1. reaction Ru(Cp)* + H* → Ru* + CpH* on Al/Ru-terminated RuAl(110): harmonic transition-state theory on r²SCAN+rVV10//rev-vdW-DF2 (remark: the same calculation in rev-vdW-DF2 missed its lab check on barriers; only an estimate, as no saddle converged; the slab's lower magnetic state isn't used) log10 of the forward rate coefficient in s⁻¹ per surface site at 200 °C, for unit coverages of the reactants -14.2, log10 of the forward rate coefficient in s⁻¹ per surface site at 300 °C, for unit coverages of the reactants -9.6, log10 of the forward rate coefficient in s⁻¹ per surface site at 400 °C, for unit coverages of the reactants -6.4, log10(k_rev/s⁻¹) at 300 °C, per site at unit coverages 4.6
2. low-density a-InGaZnO4 model with ρ = 5.53 g·cm⁻³, In atom (bonded to 5 O; to 6 O without the defect; 3.74 Å from the defect) at interstitial H (charge +1; as a hydroxyl; nearest metals In at 2.5 Å, In at 2.6 Å, Ga at 2.9 Å, In at 3.2 Å and In at 3.5 Å): HSE06 on r²SCAN geometries (remark: such values missed their lab check, which had only other elements; a learned potential made the glass) ¹¹⁵In NMR quadrupolar coupling parameter C_Q -375 MHz
3. bare Ta(110), ordered monolayer of the carboxylic acid C13H23F3O2 (R-COOH → RCOO* + ½ H2, R = 12,12,12-trifluorododecyl), 3.26 molecules per nm², 1 per cell: r²SCAN+rVV10 on rev-vdW-DF2 geometries (remark: this kind of calculation missed its lab check; such changes were mostly too negative; a carboxylate has bent over, and binds through its carbon too) WF shift vs. uncoated substrate -0.84 eV
4. the gas-phase ligand exchange Mo(CH3)2F4 + Al(CH3)3 → Mo(CH3)3F3 + Al(CH3)2F: PW6B95-D3(BJ)//ωB97X-D3(BJ) (remark: not checked against measurements; a lower saddle may exist) enthalpy of activation at 298 K (singlet pathway, from separated reactants) -41.5 kJ mol⁻¹